Relaxed structures from a DFT study of these cases:
- the reaction C8H18O3P* → C8H18O2P* + O* at a full inhibitor layer of octylphosphonic acid (bound by OctPO3H2 → PC8H18O3* + ½ H2; 5.4 per nm²) on bare W(110)
- the reaction PC8H19O3* → C8H18 + PHO3* at a full inhibitor layer of octylphosphonic acid (bound by OctPO3H2 → PC8H18O3* + ½ H2; 5.4 per nm²) on bare W(110)

They can include metastable forms and reference structures, such as a clean host or a free molecule. Learned potentials proposed many of the starting structures, and made any amorphous part.

A slab (C64H144O24P8W84), relaxed in r2SCAN+rVV10 with the first 42 atoms held:
324
Lattice="12.9382 0 0 -5.9863 11.47 0 0 0 37.5" pbc="T T F"
W 3.862 0.273 6
W 11.586 0.819 6
W 6.373 1.365 6
W 1.159 1.912 6
W 8.883 2.458 6
W 3.669 3.004 6
W -1.545 3.55 6
W 6.179 4.096 6
W 0.965 4.643 6
W 8.69 5.189 6
W 3.476 5.735 6
W -1.738 6.281 6
W 5.986 6.827 6
W 0.772 7.374 6
W 8.497 7.92 6
W 3.283 8.466 6
W -1.931 9.012 6
W 5.793 9.558 6
W 0.579 10.104 6
W -4.635 10.651 6
W 3.09 11.197 6
W 0 0 8.235
W 7.724 0.546 8.235
W 2.51 1.092 8.235
W 10.235 1.639 8.235
W 5.021 2.185 8.235
W -0.193 2.731 8.235
W 7.531 3.277 8.235
W 2.317 3.823 8.235
W 10.042 4.37 8.235
W 4.828 4.916 8.235
W -0.386 5.462 8.235
W 7.338 6.008 8.235
W 2.124 6.554 8.235
W -3.09 7.101 8.235
W 4.635 7.647 8.235
W -0.579 8.193 8.235
W 7.145 8.739 8.235
W 1.931 9.285 8.235
W -3.283 9.832 8.235
W 4.441 10.378 8.235
W -0.772 10.924 8.235
W 3.855 0.265 10.481
W 11.593 0.825 10.47
W 6.366 1.359 10.474
W 1.159 1.911 10.488
W 8.882 2.458 10.462
W 3.665 2.999 10.455
W -1.544 3.552 10.453
W 6.181 4.092 10.456
W 0.966 4.644 10.459
W 8.688 5.191 10.468
W 3.473 5.749 10.473
W -1.743 6.288 10.471
W 5.983 6.82 10.462
W 0.783 7.374 10.474
W 8.491 7.922 10.468
W 3.29 8.469 10.466
W -1.938 9.009 10.48
W 5.796 9.562 10.473
W 0.57 10.094 10.461
W -4.619 10.669 10.468
W 3.092 11.191 10.46
W 7.703 0.532 12.622
W 10.223 1.66 12.61
W 2.346 3.878 12.64
W 10.058 4.356 12.64
W 4.84 4.885 12.597
W -0.38 5.466 12.602
W 7.149 8.741 12.556
W 1.931 9.282 12.626
W 12.924 0.007 12.694
W 2.486 1.114 12.701
W 5.047 2.162 12.683
W -0.178 2.741 12.693
W 7.556 3.279 12.658
W 7.329 6.017 12.699
W 2.135 6.592 12.694
W -3.102 7.063 12.684
W 4.673 7.641 12.678
W -0.574 8.191 12.669
W -3.319 9.832 12.731
W 4.433 10.383 12.686
W -0.809 10.865 12.677
O 12.808 0.017 14.799
O 5.316 2.005 14.754
O 0.072 2.835 14.791
O 7.734 3.228 14.761
O 2.373 3.955 14.797
O -2.943 6.85 14.799
O -0.693 7.957 14.842
O 1.998 9.432 14.833
O -3.622 9.6 14.828
O 4.413 10.61 14.819
O -0.707 10.953 14.84
O 7.519 0.503 14.908
O 2.271 1.443 14.87
O 9.894 1.751 14.917
O 10.107 4.195 14.913
O 4.827 4.866 14.884
O -0.63 5.495 14.88
O 7.077 5.998 14.884
O 4.927 7.431 14.869
H 9.301 0.975 15.036
H -1.082 4.635 15.059
H 3.863 4.691 15.102
H 1.829 10.403 15.072
O 2.179 6.973 15.179
P 6.023 0.765 15.287
P 1.535 2.752 15.269
P 9.128 3.13 15.332
P 5.651 6.161 15.346
P -1.529 6.771 15.316
H 5.746 8.616 15.444
P 5.736 10.768 15.564
H 2.155 0.474 15.878
P 2.042 8.261 15.915
H -1.322 10.175 15.886
O 6.234 9.326 15.972
H -0.013 8.444 16.084
P -3.382 9.862 16.283
O -1.862 9.748 16.649
O -3.854 11.284 16.693
O 0.737 8.484 16.76
H 11.578 1.222 16.892
H 4.228 8.536 16.864
C 11.433 0.163 17.125
C 5.88 0.952 17.07
C 1.41 2.851 17.056
C 8.863 2.94 17.099
C 5.508 6.246 17.136
C -1.617 6.664 17.11
H 8.673 1.869 17.226
H 0.966 3.838 17.222
H -3.975 7.744 17.202
C 3.213 8.733 17.187
H 3.105 9.822 17.231
H 4.808 0.842 17.264
H 6.11 2.006 17.256
H 7.909 3.433 17.289
H -2.581 6.185 17.301
H 4.431 6.169 17.324
H 10.376 0.037 17.385
H 0.666 2.113 17.372
H 5.787 7.277 17.383
H -1.725 7.701 17.425
H 3.501 3.276 17.461
H 0.466 6.181 17.541
C -4.138 8.78 17.501
H 7.728 8.955 17.477
H 0.443 10.478 17.843
H 7.742 0.176 17.863
H 2.979 1.653 17.891
C 2.673 2.7 17.895
H 10.895 3.071 17.865
H 6.007 4.266 17.869
H 7.343 5.423 17.909
C 6.662 0.06 18.024
H -0.68 4.924 17.992
C -0.527 6.007 17.963
H -5.553 11.308 17.981
C 9.884 3.402 18.126
H 9.91 4.495 18.15
C 6.265 5.311 18.073
C 6.342 11.193 18.279
H 6.19 10.126 18.467
H 3.032 7.071 18.581
C 2.929 8.162 18.578
H -2.444 9.036 18.815
H 1.893 8.372 18.855
C -3.532 9.125 18.866
H -3.722 10.185 19.068
C 2.405 3.154 19.324
H 2.317 4.248 19.345
H -0.433 7.668 19.304
H 4.905 8.581 19.329
H -0.786 1.565 19.385
C -0.62 6.588 19.373
C 6.313 0.43 19.459
H 9.591 1.784 19.503
C 9.489 2.876 19.5
C 5.911 5.681 19.515
H 5.238 0.265 19.603
C 12.098 0.485 19.574
H 6.47 1.509 19.6
H 1.421 2.776 19.637
H 6.035 6.766 19.622
C 3.863 8.777 19.611
H 3.746 9.868 19.579
H 8.422 3.072 19.656
H 4.841 5.487 19.676
H -1.658 6.489 19.721
H 9.116 7.25 19.912
H 11.087 0.289 19.954
H 4.439 3.02 20.034
H 1.347 6.146 20.145
C -3.999 8.323 20.072
H 7.858 8.439 20.228
H 1.185 0.363 20.28
C 3.435 2.707 20.347
H 3.46 1.609 20.383
H 7.785 5.17 20.443
C 0.299 5.993 20.431
H 0.955 10.069 20.408
H 2.168 11.343 20.435
H -1.59 3.324 20.497
H 0.152 4.908 20.49
C 1.091 11.152 20.539
C 0.179 0.102 20.636
H 6.549 3.932 20.625
C 6.714 5.017 20.625
C 10.272 3.466 20.66
H 10.114 4.553 20.696
H 7.127 10.481 20.758
C 3.627 8.292 21.032
H 3.803 7.21 21.087
H -2.151 8.692 21.081
H 2.574 8.445 21.302
C -3.222 8.816 21.288
H -3.379 9.898 21.382
C 3.128 3.259 21.731
H 3.154 4.356 21.69
H 0.177 7.707 21.723
C 0.048 6.617 21.799
H 5.57 8.87 21.757
C 6.619 0.096 21.93
H -0.029 1.844 21.877
H 6.469 6.692 21.937
C -0.064 0.752 21.987
H 6.701 1.188 22.02
H 10.052 1.766 21.954
C 9.872 2.849 21.993
H 2.094 3 21.998
C 6.349 5.602 21.986
C 4.517 9.006 22.041
H 4.33 10.087 21.978
H -0.436 11.335 22.037
H 8.791 2.968 22.133
H -1.004 6.46 22.074
H 5.283 5.426 22.182
H 11.859 0.513 22.328
H 5.098 3.004 22.558
H -3.357 7.082 22.564
C -3.531 8.164 22.625
H 1.949 0.553 22.728
H 1.991 6.256 22.66
C 4.06 2.777 22.831
H 4.007 1.683 22.912
H 8.237 5.214 22.941
C 0.937 6.089 22.917
H 8.342 8.288 22.868
H -1.25 3.353 23.037
H 0.814 5.001 23.004
H 1.344 9.826 22.978
H 2.464 11.179 22.993
C 0.927 0.311 23.052
H -5.097 10.688 23.145
C 1.399 10.919 23.072
C 10.605 3.44 23.188
H 10.398 4.518 23.247
C 7.17 5.079 23.157
H 7.018 3.997 23.27
H 4.54 7.471 23.547
C 4.321 8.544 23.477
H -1.615 8.653 23.464
C -2.674 8.764 23.734
H 3.267 8.659 23.759
H -2.858 9.845 23.783
H 3.791 4.498 24.082
H 0.718 7.831 24.149
C 3.74 3.407 24.18
H 6.244 9.218 24.161
H 0.737 2.031 24.319
C 0.635 6.743 24.259
H 6.978 6.86 24.331
C 0.666 0.941 24.412
H 10.419 1.704 24.437
H 2.699 3.183 24.441
H 4.952 10.375 24.401
C 0.877 11.339 24.439
H 6.892 0.963 24.506
C 10.223 2.782 24.507
C 6.833 5.782 24.466
H -0.411 6.546 24.526
C 5.193 9.306 24.467
H -0.18 11.057 24.52
H -0.367 0.731 24.713
H 9.142 2.883 24.657
H 5.768 5.645 24.686
H 5.704 3.159 25.052
H 2.596 6.475 25.148
H -2.703 7.076 25.059
C -2.901 8.154 25.109
H 2.661 0.617 25.191
C 4.662 2.945 25.298
H 8.732 5.429 25.441
C 1.547 6.273 25.384
H -3.959 8.252 25.384
C 1.622 0.442 25.485
H 4.581 1.868 25.458
H 1.446 5.196 25.545
H -0.889 3.237 25.583
C 7.667 5.303 25.645
H 1.634 9.643 25.56
C 1.663 10.736 25.594
H -4.485 10.836 25.64
H 2.713 11.038 25.551
C 10.97 3.366 25.697
H -2.16 4.438 25.792
H 7.495 4.244 25.852
H -0.964 8.67 25.933
C 5.034 8.828 25.903
H 5.306 7.774 25.994
H 4.433 3.442 26.243
C -2.023 8.787 26.18
H 3.998 8.93 26.237
H 1.315 6.775 26.326
H -2.223 9.858 26.265
H 1.458 0.939 26.443
H 10.673 2.892 26.635
H 7.435 5.861 26.554
H 5.664 9.397 26.589
H 1.264 11.048 26.561
H -2.19 8.337 27.16

A slab (C64H144O24P8W84), relaxed in r2SCAN+rVV10 with the first 42 atoms held:
324
Lattice="12.9382 0 0 -5.9863 11.47 0 0 0 37.5" pbc="T T F"
W 3.862 0.273 6
W 11.586 0.819 6
W 6.373 1.365 6
W 1.159 1.912 6
W 8.883 2.458 6
W 3.669 3.004 6
W -1.545 3.55 6
W 6.179 4.096 6
W 0.965 4.643 6
W 8.69 5.189 6
W 3.476 5.735 6
W -1.738 6.281 6
W 5.986 6.827 6
W 0.772 7.374 6
W 8.497 7.92 6
W 3.283 8.466 6
W -1.931 9.012 6
W 5.793 9.558 6
W 0.579 10.104 6
W -4.635 10.651 6
W 3.09 11.197 6
W 0 0 8.235
W 7.724 0.546 8.235
W 2.51 1.092 8.235
W 10.235 1.639 8.235
W 5.021 2.185 8.235
W -0.193 2.731 8.235
W 7.531 3.277 8.235
W 2.317 3.823 8.235
W 10.042 4.37 8.235
W 4.828 4.916 8.235
W -0.386 5.462 8.235
W 7.338 6.008 8.235
W 2.124 6.554 8.235
W -3.09 7.101 8.235
W 4.635 7.647 8.235
W -0.579 8.193 8.235
W 7.145 8.739 8.235
W 1.931 9.285 8.235
W -3.283 9.832 8.235
W 4.441 10.378 8.235
W -0.772 10.924 8.235
W 3.855 0.265 10.481
W 11.593 0.825 10.47
W 6.366 1.359 10.474
W 1.159 1.911 10.488
W 8.882 2.458 10.463
W 3.665 2.999 10.455
W -1.544 3.552 10.453
W 6.18 4.092 10.457
W 0.967 4.644 10.459
W 8.687 5.19 10.468
W 3.472 5.749 10.473
W -1.743 6.288 10.471
W 5.983 6.82 10.462
W 0.783 7.374 10.473
W 8.491 7.922 10.467
W 3.29 8.469 10.466
W -1.938 9.009 10.48
W 5.796 9.562 10.473
W 0.57 10.094 10.461
W -4.619 10.669 10.468
W 3.092 11.192 10.46
W 7.703 0.532 12.623
W 10.223 1.66 12.61
W 2.346 3.878 12.64
W 10.058 4.356 12.641
W 4.84 4.885 12.597
W -0.38 5.465 12.602
W 7.149 8.741 12.556
W 1.931 9.282 12.626
W 12.924 0.007 12.694
W 2.486 1.114 12.701
W 5.047 2.162 12.683
W -0.178 2.741 12.694
W 7.556 3.279 12.659
W 7.329 6.017 12.699
W 2.134 6.591 12.694
W -3.102 7.063 12.683
W 4.673 7.641 12.678
W -0.574 8.19 12.668
W -3.319 9.832 12.73
W 4.433 10.383 12.687
W -0.809 10.865 12.677
O 12.807 0.016 14.799
O 5.316 2.005 14.753
O 0.073 2.835 14.791
O 7.734 3.228 14.762
O 2.373 3.954 14.799
O -2.944 6.849 14.798
O -0.695 7.955 14.84
O 1.998 9.432 14.833
O -3.622 9.599 14.826
O 4.412 10.61 14.82
O -0.709 10.953 14.839
O 7.517 0.503 14.911
O 2.271 1.442 14.871
O 9.894 1.75 14.918
O 10.107 4.195 14.914
O 4.827 4.866 14.883
O -0.63 5.495 14.879
O 7.076 5.999 14.885
O 4.925 7.43 14.869
H 9.302 0.973 15.038
H -1.08 4.633 15.059
H 3.863 4.689 15.101
H 1.829 10.403 15.074
O 2.179 6.972 15.177
P 6.021 0.764 15.288
P 1.536 2.751 15.269
P 9.129 3.129 15.334
P 5.65 6.161 15.345
P -1.53 6.769 15.315
H 5.744 8.615 15.443
P 5.736 10.767 15.564
H 2.152 0.471 15.878
P 2.041 8.259 15.914
H -1.324 10.174 15.885
O 6.233 9.325 15.97
H -0.014 8.442 16.081
P -3.383 9.861 16.281
O -1.864 9.746 16.648
O -3.857 11.281 16.692
O 0.736 8.48 16.757
H 11.582 1.219 16.896
H 4.226 8.536 16.867
C 11.434 0.161 17.127
C 5.869 0.95 17.07
C 1.407 2.848 17.057
C 8.862 2.937 17.1
C 5.503 6.243 17.135
C -1.619 6.662 17.108
H 8.672 1.865 17.225
H 0.964 3.835 17.224
H -3.975 7.74 17.194
C 3.21 8.729 17.189
H 3.099 9.818 17.237
H 4.794 0.852 17.253
H 6.108 2.002 17.262
H 7.908 3.429 17.29
H -2.582 6.182 17.298
H 4.425 6.162 17.319
H 10.376 0.037 17.384
H 0.661 2.11 17.369
H 5.779 7.273 17.386
H -1.727 7.699 17.424
H 3.496 3.273 17.476
H 0.464 6.181 17.542
C -4.139 8.775 17.495
H 7.726 8.948 17.47
H 0.428 10.465 17.816
H 7.714 0.175 17.901
H 2.974 1.646 17.893
C 2.666 2.693 17.902
H 10.892 3.068 17.873
H 6.011 4.259 17.853
H 7.336 5.427 17.918
C 6.631 0.044 18.027
H -0.68 4.922 17.987
C -0.528 6.005 17.961
H -5.556 11.304 17.991
C 9.88 3.397 18.131
C 6.258 5.305 18.071
H 9.906 4.49 18.158
C 6.338 11.184 18.282
H 6.188 10.115 18.461
H 3.034 7.061 18.575
C 2.923 8.151 18.576
H 1.883 8.352 18.848
H -2.45 9.032 18.816
C -3.539 9.115 18.863
H -3.736 10.172 19.073
C 2.387 3.137 19.333
H -0.44 7.663 19.309
H 4.89 8.581 19.344
H -0.802 1.546 19.405
H 2.301 4.23 19.361
C -0.625 6.582 19.373
C 6.236 0.373 19.46
H 9.587 1.777 19.507
C 9.481 2.868 19.503
C 5.886 5.657 19.512
H 5.16 0.185 19.57
C 12.084 0.465 19.583
H 6.371 1.45 19.635
H 1.4 2.758 19.634
H 5.998 6.742 19.631
C 3.844 8.768 19.619
H 3.72 9.858 19.592
H 8.413 3.06 19.655
H 4.817 5.45 19.662
H -1.664 6.479 19.718
H 9.114 7.229 19.887
H 11.071 0.263 19.954
H 4.414 2.998 20.062
C -4.009 8.298 20.057
H 1.34 6.154 20.156
H 7.846 8.406 20.205
H 1.166 0.342 20.303
H 3.433 1.583 20.388
C 3.407 2.68 20.362
H 7.758 5.153 20.447
C 0.292 5.984 20.429
H 0.877 9.995 20.377
H -1.603 3.334 20.506
H 0.158 4.896 20.473
C 0.998 11.075 20.538
H 2.074 11.283 20.461
C 0.159 0.074 20.649
H 6.532 3.903 20.614
C 6.687 4.99 20.622
C 10.257 3.459 20.669
H 10.084 4.544 20.713
H 7.11 10.452 20.758
C 3.6 8.272 21.036
H 3.777 7.19 21.084
H -2.174 8.666 21.092
H 2.545 8.422 21.299
C -3.248 8.78 21.288
H -3.414 9.86 21.396
C 3.086 3.221 21.748
H 3.103 4.318 21.715
H 0.131 7.677 21.743
C 0.02 6.585 21.803
H 5.536 8.85 21.775
H 10.067 1.748 21.949
H -0.063 1.801 21.91
H 6.429 6.651 21.949
C 0.508 11.45 21.93
C -0.093 0.708 22.006
H 6.556 1.07 22.046
C 9.865 2.826 21.996
H 2.052 2.951 22.005
C 6.312 5.56 21.987
H 4.291 10.061 21.999
H -0.558 11.198 22.015
H 8.781 2.921 22.135
H -1.032 6.407 22.066
C 4.481 8.981 22.055
H 5.245 5.379 22.174
H 11.83 0.46 22.341
H -3.393 7.023 22.528
H 5.053 2.97 22.582
C -3.572 8.104 22.608
H 1.919 0.497 22.745
H 1.959 6.261 22.687
H 8.297 8.218 22.839
H 3.965 1.644 22.928
C 4.015 2.738 22.851
H 8.194 5.163 22.947
C 0.907 6.057 22.922
H 0.815 4.965 22.983
H 1.218 9.699 22.964
H 2.337 11.052 22.991
C 0.896 0.259 23.069
H -1.269 3.345 23.053
C 1.272 10.791 23.067
C 10.584 3.418 23.2
C 7.127 5.026 23.157
H -5.133 10.635 23.157
H 6.975 3.943 23.258
H 10.364 4.492 23.27
H 4.495 7.431 23.546
C 4.281 8.506 23.486
H -1.671 8.585 23.483
C -2.733 8.681 23.743
H 3.227 8.623 23.768
H -2.928 9.758 23.819
H 3.741 4.454 24.107
C 3.689 3.363 24.2
H 0.618 7.763 24.19
H 6.206 9.16 24.179
H 0.717 1.975 24.341
C 0.563 6.67 24.274
H 6.934 6.797 24.345
C 0.639 0.885 24.431
H 10.413 1.666 24.429
H 4.922 10.324 24.429
C 0.754 11.199 24.44
H 6.754 0.823 24.511
C 10.206 2.741 24.511
H 2.647 3.138 24.457
C 6.784 5.718 24.47
H -0.482 6.439 24.513
C 5.156 9.253 24.484
H -0.299 10.903 24.529
H 12.544 0.681 24.734
H 9.124 2.829 24.66
H 5.716 5.584 24.681
H -2.776 6.954 25.012
H 5.65 3.105 25.076
C -2.976 8.029 25.095
H 2.634 0.541 25.202
H 2.512 6.442 25.199
C 4.607 2.895 25.319
C 1.466 6.199 25.405
H -4.038 8.117 25.36
C 1.595 0.379 25.501
H 4.522 1.817 25.475
H 1.399 5.115 25.533
H 8.673 5.342 25.454
H 1.549 9.51 25.547
H 2.603 10.923 25.533
H -0.913 3.197 25.597
C 1.559 10.603 25.585
C 10.945 3.318 25.71
C 7.606 5.226 25.651
H -4.523 10.775 25.659
H -2.191 4.389 25.814
H 7.423 4.168 25.854
C 4.991 8.76 25.915
H 5.252 7.701 25.994
H -1.053 8.521 25.964
C -2.115 8.626 26.2
H 3.957 8.869 26.25
H 4.378 3.39 26.265
H -2.32 9.693 26.321
H 1.195 6.665 26.355
H 1.441 0.881 26.458
H 10.648 2.834 26.642
H 7.374 5.783 26.562
H 5.628 9.313 26.608
H 1.165 10.904 26.557
H -2.295 8.14 27.16
